First-principles data

When RuCoAl in Cmcm (+0.8% biaxial strain in the (001) plane) is calculated with HSE06, the calculated band gap is 0.0 eV.

When SnMo2CGe2 in #119 is calculated with HSE06, the calculated band gap is 0.0 eV.

When In7NAs6 in R3 is calculated with HISS, the calculated smallest direct gap is 0.449 eV.

When Cs2HgTe in #225 is calculated with HSE06, the density is 5.276 g/cm³, the mean distance to the nearest neighbour is 3.930 Å, the lattice constant a is 9.077 Å and the mean distance from the Cs site to its 8 nearest neighbours is 3.930 Å.

We ran GW (G₀W₀@HSE06) on GaAl4BAs6 in #8 and found that its calculated band gap is 1.6 eV.

When CsNaAsH in #156 is calculated with AK13 (remark: doubtful), the hole mass (harmonic mean over directions) is 2.549 m_e.

When Pb2Cd2SeSTe2 in Pm is calculated with HSE06, the volume is 28 Å³ per atom.

When Cd3PbSe4 in #221 is calculated with HSEsol, the volume is 24 Å³ per atom.

When Sc3NbO in #221 is calculated with optB88-vdW, the volume is 17 Å³ per atom.

When Cd3SnS3Te in R3m is calculated with LC-ωPBE, the lowest optical phonon at the zone centre (negative if imaginary) is 54.88 cm⁻¹.

When AgInCl4 in #82 (under 3 GPa) is calculated with r2SCAN (remark: without LO-TO splitting), the highest zone-center phonon frequency is 326 cm⁻¹.

We ran HSE06 on ordered AgGaSe0.5Te1.5 in #5 and found that its formation energy is -0.4 eV per atom.